Calculated properties

Formula & Space group & System & Theory & Remark & Result & measured \\
\hline
Mg₂ZnCdO₄ & I-4, tetragonal & - & MACE-MPA-0 (machine-learned potential) & - & atomic volume 13 Å3/atom & - \\
MgAl2Se4 & P-42m & - & GGA-PBEsol & - & bulk modulus B 41 GPa & - \\
LiAgZnIn & F-43m & - & GGA-PBEsol & - & lowest zone-centre optic mode frequency (negative when imaginary) 108.1 cm⁻¹ & - \\
hexagonal boron nitride & - & uniaxial [1-100] strain of +3.6%, laterally clamped & B3PW91 & - & computed electronic band gap 5.6 eV & unstrained BN (hexagonal, P63/mmc): band gap = 6.0 eV \\
KBO2 & C2/m & - & G0W0+BSE & - & E_b^exc of the direct-exciton ground state 1.138 eV; refractive index n at 589 nm with electron-hole interaction 1.547 & KBO2 (hexagonal, R-3c): refractive index = 1.45 (at 589 nm, along c) \\
Fr2Ga2Bi2O & C2/m & - & PET-MAD-S 1.6 (machine-learned potential) & - & atomic volume 34 Å3/atom & - \\
Zr₆Zn₂AlIn₃ & I4mm, tetragonal & - & LDA & doubtful: it includes the strain energy of another functional's geometry & enthalpy of formation -0.4 eV/atom & - \\
BaSrAl₄O₈ & P-31m, trigonal & - & GGA-PBEsol & - & hole effective mass m_h* harmonically averaged over directions 2.165 m_0; polycrystalline shear modulus in the Voigt-Reuss-Hill approximation 50.00 GPa; Hill-averaged Young's modulus 129.0 GPa; C11 189.9 GPa; C12 92.10 GPa; C13 55.95 GPa & - \\